DFT results

| Crystal | Symmetry | Case | Functional | Remark | Result | observed |
|---|---|---|---|---|---|---|
| Cs4HgP2 | R-3m, #166 | - | r²SCAN | - | harmonic mean of the directional hole effective masses 1.260 mₑ | - |
| TiBr2I2 | Cmmm, #65 | [001]–[100] shear strain: +3.6% | r2SCAN+D3(BJ) | - | harmonic mean of the directional hole effective masses 1.232 mₑ; total energy per atom referenced to zero strain 0.923 meV per atom; shearing stress 0.257 GPa | - |
| ordered Cd0.6Zn0.4Se0.4Te0.6 | Imm2, #44 | - | PBEsol | - | harmonic mean of the directional hole effective masses 0.148 mₑ | - |
| CuBS2 | P21, #4 | [001] axis strained uniaxially by -0.75% | v2-sregTM | - | harmonic mean of the directional hole effective masses 1.522 mₑ | - |
| B-Ta2O5 | - | [100] axis strained uniaxially by -3% | PBEsol | doubtful | harmonic mean of the directional hole effective masses 3.920 mₑ | - |
| LiAlO2 | P63/mmc, #194 | external pressure of 8 GPa | GLLB-SC | - | harmonic mean of the directional hole effective masses 1.446 mₑ | - |
| Ca4Bi2O | I4/mmm, #139 | [001]–[100] shear strain: +2.4% | HLE16 | - | harmonic mean of the directional hole effective masses 0.256 mₑ | - |
| Mg4TiSnO8 | P-1, #2 | (001) biaxial strain, ε = -1.5% | r²SCAN | doubtful | harmonic mean of the directional hole effective masses 2.098 mₑ | - |
| Cd3Mg3SSe5 | Cm | - | PBEsol | - | harmonic mean of the directional hole effective masses 0.416 mₑ | - |
| PbTiO3 | Amm2, #38 | - | r²SCAN | - | harmonic mean of the directional hole effective masses 0.494 mₑ | - |
| C2H4O2SSe | Pc, #7 | external pressure of 1.5 GPa | rev-vdW-DF2 | - | harmonic mean of the directional hole effective masses 1.387 mₑ | - |
| ordered Mg0.25Cd0.25Zn0.5S | R3m, #160 | +1.5% biaxial strain in (0001), no Poisson relaxation | PBEsol | - | harmonic mean of the directional hole effective masses 0.488 mₑ; total energy per atom referenced to zero strain 4.001 meV per atom; mean biaxial stress (tension positive) 2.141 GPa | - |
| Mg6TeSe5 | C2/m | - | PBEsol | - | harmonic mean of the directional hole effective masses 0.355 mₑ; shear modulus (VRH average) 41.33 GPa; VRH Young's modulus 101.2 GPa; polycrystalline Poisson's ratio ν (Hill average) 0.225; longitudinal sound velocity vl (polycrystalline) 5.160 km s⁻¹ | - |
| greenockite (CdS) | - | [1-100] axis strained uniaxially by +1% | PBEsol+D3(BJ) | - | harmonic mean of the directional hole effective masses 0.302 mₑ | unstrained CdS (P63mc): hole mass = 0.8 m_e (300 K) |
| KLiCrO4 | I-4 | -1% biaxial strain in the (001) plane | vdW-DF-C09 | - | harmonic mean of the directional hole effective masses 5.385 mₑ | - |
| HfSiO4 | I41/amd, #141 | - | GAM | - | harmonic mean of the directional hole effective masses 2.500 mₑ | - |
| SnF4 | C2/c, #15 | - | vdW-DF-cx | doubtful | harmonic mean of the directional hole effective masses 1.338 mₑ | - |
| gamma-MgH2 | Pbcn, #60 | [010] axis strained uniaxially by -1.6% | vdW-DF-cx | - | harmonic mean of the directional hole effective masses 1.112 mₑ | - |
| ZrSi5N8 | I-4, #82 | - | PBEsol | doubtful | harmonic mean of the directional hole effective masses 1.602 mₑ | - |
| ordered Sn0.2Ge0.8Te | Cm, #8 | [100] axis strained uniaxially by +2% | PBEsol | - | harmonic mean of the directional hole effective masses 0.128 mₑ; total energy per atom referenced to zero strain 1.509 meV per atom; σ_uniaxial (tensile > 0) 0.920 GPa | - |
| B2AsN | P-4m2, #115 | - | GFN1-xTB (tight binding) | - | harmonic mean of the directional hole effective masses 0.384 mₑ; shear modulus (VRH average) 176.0 GPa; VRH Young's modulus 423.1 GPa; elastic stiffness coefficient c11 518.3 GPa; elastic stiffness coefficient c12 65.60 GPa | - |
| PbBiAsS5 | P-1 | - | r²SCAN | - | harmonic mean of the directional hole effective masses 1.077 mₑ; shear modulus (VRH average) 15.41 GPa; VRH Young's modulus 36.55 GPa; polycrystalline Poisson's ratio ν (Hill average) 0.186; longitudinal sound velocity vl (polycrystalline) 2.774 km s⁻¹ | - |
| BaPbHgO2Br2 | Cm, #8 | - | PBEsol | doubtful | harmonic mean of the directional hole effective masses 2.918 mₑ | - |
| HfZrO4 | Cmmm | +0.75% shear strain between [100] and [001] | r²SCAN | - | harmonic mean of the directional hole effective masses 1.935 mₑ; total energy per atom referenced to zero strain 0.251 meV per atom; shearing stress 0.825 GPa | - |